crystal & case & theory & remark & core-level Pt 4f7/2 binding energy (from the Fermi level, calibrated to one measured line) [eV] & core-level Pt 4f7/2 binding-energy shift (relative to the substrate's own line) [eV] & initial-state part of the Pt 4f7/2 shift (relative to the substrate's own line) [eV] & final-state (screening) part of the Pt 4f7/2 shift (relative to the substrate's own line) [eV] \\
\hline
uncovered (111) face of platinum & surface Pt atom (bonded to 9 Pt, and to O of the adsorbate; level with the adsorbate-free surface's top heavy atom; one of 2 alike) beside the adsorbed product of the step OMe* → H2C=O* + H* (earlier: OMe is adsorbed alone), coverage 0.94 per nm² & r2SCAN ΔSCF on r2SCAN+rVV10 geometries & the program warned about the relaxation's electronic state; the product may have lower forms & 71.08 & 0.02 & -0.05 & 0.07 \\